When a regular Si-O bond in the interfacial region of orthorhombic Hf0.5Zr0.5O2(100) on amorphous SiO2 (0.1 Å into the amorphous SiO2 from interface 2, total charge 0, reaction: among the atoms of Si-O + H2, a step that breaks Si-O and H-H and forms Zr-O, Si-H and O-H) is calculated with r2SCAN (remark: one path at one site in one model; not checked against measurements), the reaction energy, ΔE is 1.88 eV.

When missing O atom near the interface of amorphous La2O3 with amorphous SiO2 (2.4 Å into the amorphous La2O3 from interface 1, total charge 0, reaction: the O vacancy + H2 → 2 H on its cations) is calculated with RPBE (remark: one path at one site in one model; the start was held apart, and is no minimum; a lower spin state wasn't relaxed; not checked against measurements), the reaction energy, ΔE is -1.65 eV.

We ran r2SCAN+rVV10 on a threefold-coordinated Si atom with one dangling bond and three C neighbours, near the interface between SiO2 and the polar (0001) and (000-1) faces of 4H-SiC (model no. 3) (0.6 Å into the 4H-SiC from interface 1, the Si face, (0001), of 4H-SiC against SiO2, total charge 0, reaction: Si• + H2O → Si-OH + H) (remark: one path at one site in one model; the released atom ends up bonded, not free; not checked against measurements) and found that its reaction energy, ΔE is -2.38 eV.

We ran HISS on a C dangling bond (backed by three Si) near the interface of Al2O3 on 4H-SiC(0001) (0.9 Å into the 4H-SiC from interface 2, the C face, (000-1), of 4H-SiC against Al2O3, total charge 0, reaction: C-H + H′2 → C-H′ + HH′) (remark: one path at one site in one model; the same calculation in HSE06 missed its lab check) and found that its reaction energy, ΔE is -0.01 eV.

We ran HISS on a regular Si-O bond near the interface of HfO2/SiO2 on Si(110) (1.0 Å into the amorphous SiO2 from interface 1, the upper (110) face of Si against SiO2, total charge 0, reaction: among the atoms of Si-O + H2, a step that breaks H-H and forms O-H and Si-H) (remark: one path at one site in one model; may include a change elsewhere in the stack; the reactants have a lower arrangement; not checked against measurements) and found that its reaction energy, ΔE is 0.98 eV.

When an As dangling bond (backed by one As, one Ga and one In) near the interface of Al2O3 on As-terminated In0.5Ga0.5As(001) (1.4 Å into the In0.5Ga0.5As from interface 2, the lower As-terminated (001) face of In0.5Ga0.5As against Al2O3, total charge 0, reaction: As-H + H2O → As-OH + H2) is calculated with r2SCAN (remark: one path at one site in one model; an end point may not be fully relaxed; may include a change elsewhere in the stack; the path dips below its start; not checked against measurements), the reaction energy, ΔE is 1.18 eV.